Computed values

the reaction MoHCp(CO)2* → MoCp(CO)2* + H* on Mo(110) by harmonic transition-state theory on RPBE//rev-vdW-DF2 -> lg(k$_{fwd}$/s⁻¹) at 200 °C 13.0, lg(k$_{fwd}$/s⁻¹) at 300 °C 13.1, lg(k$_{fwd}$/s⁻¹) at 400 °C 13.1, log10 of the backward rate constant in site⁻¹ s⁻¹ at 300 °C and unit coverages 9.3
surface reaction RhF$_6$(ads) + BH$_2$(ads) → RhF$_5$(ads) + BH$_2$F(ads) on Rh(111) by optB88-vdW//rev-vdW-DF2 (remark: the same calculation in rev-vdW-DF2 missed its lab check; further bonds break past the saddle) -> activation energy E$_a$ (reference: reactants adsorbed separately) 0.34 eV
α-quartz silica in P3$_2$21, copper replacing silicon (CuSi), charge +1, spin 2, about C2 symmetry, nucleus: O with 1 Si at 1.69 Å and 1 Cu at 1.98 Å, 1.98 Å from the atom with the most spin, mean of 2 alike by PBEsol on HSE06 geometries (remark: a lower, rearranged state exists) -> Fermi contact hyperfine coupling a$_{iso}$ of ¹⁷O -8.33 MHz, ¹⁷O dipolar hyperfine coupling T (A∥ = a$_{iso}$ + 2T) -8.57 MHz, electric quadrupole interaction constant eQV_zz/h of O-17 -1.07 MHz, atomic spin population (Voronoi partitioning) 0.725 electrons
Al-terminated CsCl-type NiAl(111) with one adsorbed H atom per cell, 128 Å² surface cell by r2SCAN (remark: not checked against measurements) -> fraction of reflected electrons with conserved in-plane wavevector 0.92, interband reflection probability of electrons 0.09
Si(110), with one F on each top Si atom, etch step (*Si)(*SiF)2SiF + H(g) → (*SiF)2SiHF + *Si• (H• breaking the Si-Si back bond), 1.25 nm² cell by HSE06-D3(BJ)//r2SCAN+rVV10 (remark: its k-points omit Γ, so the gap may be too wide) -> theoretical band gap of the thin slab before the reaction step, including surface states 2.43 eV, E$_{HOMO}$ (slab, before reaction, vs. vacuum) -7.38 eV, lowest unoccupied level of the slab relative to the vacuum level before reaction -4.95 eV, theoretical thin-slab energy gap with the products still on the surface, taking surface states into account 1.48 eV
wurtzite Al0.75Sc0.25N with Ca on 8.33% of the cation sites and Zr on 8.33% of the cation sites, stress-free, one quasi-random Al28Sc12Zr4Ca4N48 cell by r2SCAN+rVV10 -> effective coordination of Al atoms 3.9, mean bond length around Al 1.910 Å, effective coordination of Zr atoms 4.0, mean bond length around Zr 2.069 Å, effective coordination of Sc atoms 4.0, mean bond length around Sc 2.094 Å
gaseous MoO(OSi(OSiH3)3)Br2Cl by ωB97X-D3(BJ) -> μ 2.84 D
a free-standing (101) film of 12 cation layers cut from monoclinic (P21/c) HfO2, bare by one-shot HSE06 on r2SCAN+rVV10 orbitals and geometries (remark: not checked against measurements) -> surface energy γ (mean of both faces) 1.7 J/m2, energy measured from that of the bulk P21/c monoclinic structure 362.8 meV per cation
antiparallel bilayer of GaSe-type AlTe on InSe in AbbA BaaB stacking, stacking notation starts at the bottom, capitals mark anions, common in-plane lattice imposed on the layers by r2SCAN+rVV10 (remark: not checked against measurements) -> valence band edge E$_v$ relative to the upper vacuum level (at fractional position 0.19 along the line from Γ to K) -5.466 eV, VBM weight on layer 1 from the bottom 23 %, VBM weight on layer 2 from the bottom 77 %, CBM at Γ vs. vacuum (top surface) -4.125 eV, layer 1 character of the conduction-band minimum (bottom layer = 1) 92 %, layer 2 character of the conduction-band minimum (bottom layer = 1) 8 %
sinoite (disilicon dinitride oxide), interstitial copper atom (Cu$_\text{i}$), under the most favourable growth conditions for the dopant, Δμ_Cu = 0 eV relative to the elemental phase by r2SCAN with HSE06 band edges (remark: a lower state may be missing; not checked against measurements) -> formation energy E$_f$ of the defect with charge +1 for a Fermi level at the top of the valence band -0.65 eV, formation energy E$_f$ of the defect with charge 0 for a Fermi level at the top of the valence band 4.28 eV, formation energy E$_f$ of the defect with charge -1 for a Fermi level at the top of the valence band 8.71 eV, E$_{form}$ (E$_F$ at midgap) 2.66 eV
an isolated pair of neutral C and Tl atoms, lowest electronic state found, head-on collision, by centre-of-mass energy by scalar-relativistic ωB97M-V (remark: not checked against measurements; lacks spin-orbit coupling, which matters here) -> minimum approach distance at an energy of 1 eV 1.657 Å, minimum approach distance at an energy of 3 eV 1.556 Å, minimum approach distance at an energy of 10 eV 1.362 Å, minimum approach distance at an energy of 30 eV 1.142 Å, minimum approach distance at an energy of 100 eV 0.887 Å
HZO in Pc, rhodium replacing hafnium (RhHf), polar orthorhombic phase, alternating Hf/Zr (001) layers, charge state -1 by r2SCAN (remark: such values missed their lab check, which had only other elements; the frozen core may make Hf's shifts 10 to 20% too large) -> defect-induced change in the 4f binding energy of one hafnium atom 3.4 Å from the center of the defect (initial-state model, relative to the perfect crystal) -0.11 eV, defect-induced change in the 4f binding energy of one hafnium atom 3.6 Å from the center of the defect (initial-state model, relative to the perfect crystal) -0.16 eV, defect-induced change in the 4f binding energy of one hafnium atom 3.8 Å from the center of the defect (initial-state model, relative to the perfect crystal) -0.37 eV